Formula & Space group & Case & Method & Remark & Result & observed \\
\hline
ordered YGa0.5Al0.5N2 & Cm, monoclinic & (010) facet, 5.2 Å slab & DFT-PBEsol & - & CBM depth below vacuum 2.55 eV & - \\
Sn2Ge4Se3Te3 & Cm, monoclinic & - & SevenNet-l3i5 (machine-learned potential) & - & shear modulus (VRH average) 13.47 GPa; aggregate Young's modulus Y (VRH) 35.33 GPa & - \\
CuCa2O2Cl2 & I4/mmm, tetragonal & (100) facet, 9.6 Å slab & DFT-PBE & doubtful: it includes the strain energy of another functional's geometry & specific surface energy 0.82 J/m² & - \\
PtPdSTe & R3m, rhombohedral & ultrathin sheet, 4L & DFT (r2SCAN) & doubtful & electron work function 5.73 eV & - \\
ZnMg3SO3 & Amm2, orthorhombic & - & DFT-PBEsol & doubtful & relative permittivity ε_r (electronic contribution, averaged over directions) 4.582; orientationally averaged refractive index in the long-wavelength limit 2.141 & - \\
ordered Sn0.5Ge0.5O2 & P21/c, monoclinic & (010) facet, 4.7 Å slab & DFT-PBE & - & specific surface energy 0.86 J/m² & - \\
half-Heusler YNiBi & F-43m & Pb substituting for Bi, 1 in 8 & DFT-PBEsol & - & lattice parameter along the a axis 6.396 Å; average distance from the dopant site to its 4 nearest neighbors 2.778 Å; atomic volume change ΔΩ/Ω_0 0.321 % & - \\
PdNiGe2 & Pmn21 & (100) surface, 5.3 Å film & DFT-PBEsol & - & electron work function 4.36 eV & - \\
2H β-GaSe & - & - & PBE+D3(BJ) & - & harmonic average of the effective mass of holes over crystal directions 0.217 m_0 & hole mass = 0.2 m_e (hexagonal, along c) \\
high-temperature tetragonal NbPO5 & - & (100) facet, 6.5 Å slab & DFT-PBEsol & - & E_vac − E_VBM 8.06 eV & - \\
Bi3Sb3Se4Te5 & - & ultrathin sheet & HSE06@PBE & - & theoretical widest band gap in the vicinity of the Fermi level 1.222 eV; theoretical HOMO-LUMO gap 1.222 eV & - \\
ordered Ge1.5Si1.5N4 & R3, rhombohedral & B(Si), on 1 of 6 sublattice sites & DFT-PBEsol & - & lattice parameter along the a axis 9.286 Å; c 5.707 Å; average distance from the dopant site to its 4 nearest neighbors 1.615 Å; atomic volume change ΔΩ/Ω_0 -2.445 % & - \\